DFT results

Task: estimate the DFT (PBEsol) result for Rb4Au2HCl [P2/m, No. 10].
Answer: volume per atom 35.7 A^3/atom